Computed values

| crystal | theory | energy relative to the I4/m structure [meV/atom] |
|---|---|---|
| cubic Sr₂CdWO₆ | r²SCAN | 52.19 |